Computed values

| Compound | Case | Method | Remark | Energy barrier measured from the isolated adsorbed reactants [eV] |
|---|---|---|---|---|
| elementary step *RuF5 + *AlH2 → *RuF4 + *AlH2F on the Ru(0001) surface | - | RPBE//rev-vdW-DF2 | further bonds break past the saddle | 0.25 |
| the reaction HCl* + O* → OH* + Cl* on Al/Co-terminated CoAl(110) | - | RPBE//rev-vdW-DF2 | - | 0.18 |
| reaction of adsorbed Ti(CH3)Br3 with adsorbed H to give adsorbed TiBr3 and adsorbed CH4 on Al-terminated γ-TiAl(110) | - | optB88-vdW//rev-vdW-DF2 | the same calculation in rev-vdW-DF2 missed its lab check; a much lower path may exist | 1.46 |
| reaction HfNCl2* + H* → HfNCl* + HCl* on the Hf/N-terminated HfN(100) surface | - | optB88-vdW//rev-vdW-DF2 | the same calculation in rev-vdW-DF2 missed its lab check; the program warned about an electronic state; freeing the products takes more than this barrier; a much lower path may exist; only an estimate, as no saddle converged; a reactant or product has no intact minimum | 3.18 |
| reaction MoO2Cl2* + Al* → MoO2Cl* + AlCl* on the Mo(321) surface | - | RPBE//rev-vdW-DF2 | the barrier may be too low, as DFT didn't follow the whole path | 0.43 |
| elementary step *WOF4 + *BH2 → *WOF3 + *BH2F on the W(110) surface | - | rev-vdW-DF2 | this method missed its lab check | 0.77 |
| reaction Ir(CH2CHCH2)2* + O* → Ir(CH2CHCH2)(CH2CCH2)* + OH* on the Ir(111) surface | - | RPBE//rev-vdW-DF2 | the barrier may be far too high, as the path may not begin at the reactant's lowest pose | 1.40 |
| surface reaction Al(CH3)2Cl2* + NiCl* ⟶ Al(CH3)Cl2* + Ni(CH3)Cl* on the Al/Ni-terminated NiAl(110) slab | - | rev-vdW-DF2 | this method missed its lab check; only an estimate, as no saddle converged | 0.76 |
| reaction CHC(O)CHO* + O* → CHC(O)CO* + OH* on the Cu(111) surface | - | optB88-vdW//rev-vdW-DF2 | the same calculation in rev-vdW-DF2 missed its lab check | 0.89 |
| elementary step *Al(N(CH3)2) + *H → *Al + *HN(CH3)2 on the Al/Rh termination of RhAl(110) | - | rev-vdW-DF2 | this method missed its lab check; the saddle is only one stage's, and another may be higher; DFT didn't follow the whole path | 1.17 |
| RuCl4* + Al* -> RuCl3* + AlCl* step on the Al-terminated RuAl(100) slab | - | optB88-vdW//rev-vdW-DF2 | the same calculation in rev-vdW-DF2 missed its lab check; the saddle is only one stage's, and another may be higher; DFT didn't follow the whole path | 0.37 |
| RhCl(CO)2* + B* → Rh(CO)2* + BCl* over Rh(111) at an B precoverage of 23.8 per nm² | cell cross-section 1.01 nm^2 | rev-vdW-DF2 | this method missed its lab check on clean surfaces' barriers; the surface itself rearranges; an adsorbed state may be short-lived; it may split as it lands; the layer has a lower arrangement that the search missed; the barrier may be too high, as the path starts above the reactants' lowest state; the layer rearranges into a lower form than its reference | 1.92 |
| reaction MoF5* + SiH3* → MoF4* + SiH3F* on Si-terminated hexagonal MoSi2(10-11) | - | r2SCAN+rVV10//rev-vdW-DF2 | the same calculation in rev-vdW-DF2 missed its lab check; the surface itself rearranges; the barrier may be too low, as DFT didn't follow the whole path | 1.24 |
| surface reaction H2O* + Cl* → HCl* + OH* on the Si-terminated Mo5Si3(110) surface | - | r2SCAN+rVV10//rev-vdW-DF2 | the same calculation in rev-vdW-DF2 missed its lab check; the top lies below the separated reactants or products | 0.82 |
| reaction Al(N(CH3)2)3* + Ti(N(CH3)2)2Cl2* → Al(N(CH3)2)3Cl* + Ti(N(CH3)2)2Cl* on Al-terminated Al3Ti(110) | - | rev-vdW-DF2 | this method missed its lab check; close to its periodic image, so may depend on the cell's size; a much lower path may exist | 1.46 |
| reaction Ni(dmap)2* + O* → Ni(CH3N(CH2)CH2CH(CH3)O)(dmap)* + OH* on Ni(111) | dmap: 1-dimethylamino-2-propoxide | rev-vdW-DF2 | this method missed its lab check | 1.39 |
| the reaction Ta(N(CH3)2)4(NH2)* + H* → Ta(N(CH3)2)3(NH2)* + HN(CH3)2* on N-terminated ε-TaN(10-11) | - | optB88-vdW//rev-vdW-DF2 | the same calculation in rev-vdW-DF2 missed its lab check; a much lower path may exist | 2.91 |
| the reaction Ta(CH3)3Cl2* + AlCl3* → Ta(CH3)3Cl* + AlCl4* on Al-terminated Al3Ta(110) | - | r2SCAN+rVV10//rev-vdW-DF2 | the same calculation in rev-vdW-DF2 missed its lab check; an adsorbed state has a lower form, perhaps behind a barrier; the barrier may be too low, as DFT didn't follow the whole path | 0.59 |
| reaction MoI4* + SiI3* → MoI3* + SiI4* on the Si-terminated Mo3Si(110) surface | - | r2SCAN+rVV10//rev-vdW-DF2 | the same calculation in rev-vdW-DF2 missed its lab check; close to its periodic image, so may depend on the cell's size | 0.87 |
| reaction Ti(NH2)(Cp)* + H* → Ti(NH2)* + CpH* on N/Ti-terminated TiN(100) | - | RPBE//rev-vdW-DF2 | a lower minimum lies just before the saddle; only an estimate, as no saddle converged | 2.46 |
| the reaction CHCHCO* + O* → CCHCO* + OH* on Co(0001) | - | r2SCAN+rVV10//rev-vdW-DF2 | the same calculation in rev-vdW-DF2 missed its lab check | 1.21 |
| the reaction HfI2* + H* → HfI* + HI* on Si-terminated HfSi(210) (axes b < c < a) | - | r2SCAN+rVV10//rev-vdW-DF2 | the same calculation in rev-vdW-DF2 missed its lab check; the saddle is only one stage's, and another may be higher; DFT didn't follow the whole path | 2.97 |
| Cl transfer from ScCp2Cl* to AlCl2* to form ScCp2* and AlCl3* on Al/Sc-terminated Al3Sc(111) | - | rev-vdW-DF2 | this method missed its lab check | 0.40 |
| reaction Ni(CH2CHCH2)(Cp)* + H* → Ni(CH2CHCH2)* + CpH* on Ni-terminated δ-Ni2Si(100) (axes b < a < c) | - | rev-vdW-DF2 | this method missed its lab check | 0.62 |
| the reaction RhF6* + H* → RhF5* + HF* on Si-terminated MnP-type RhSi(011) (axes b < a < c) | - | RPBE//rev-vdW-DF2 | only an estimate, as no saddle converged; further bonds break past the saddle | 1.61 |
| reaction NbF* + H* → Nb* + HF* on Si-terminated NbSi2(10-12) | - | r2SCAN+rVV10//rev-vdW-DF2 | the same calculation in rev-vdW-DF2 missed its lab check; only an estimate, as no saddle converged | 2.45 |
| the reaction CoCl2* + SiI3* → CoCl* + SiClI3* on Co/Si-terminated CoSi(100) | - | RPBE//rev-vdW-DF2 | only an estimate, as no saddle converged; further bonds break past the saddle | 0.65 |
| surface reaction H2O* + Cl* → HCl* + OH* on the Si-terminated TaSi2(10-12) surface | - | RPBE//rev-vdW-DF2 | - | 0.44 |